Calculated properties

Formula & Case & Theory & Remark & Quadrupole coupling C_Q of ¹⁷O [MHz] & Field-gradient asymmetry η \\
\hline
low-density amorphous InGaZnO$_{4}$ (5.24 g/cm³) & O atom (bonded to 2 In and 1 Zn at 1.97 to 2.06 Å), quenched sample no. 7, free of defects & DFT (r2SCAN) & such values missed their lab check; a learned potential made the glass & 2.95 & 0.63 \\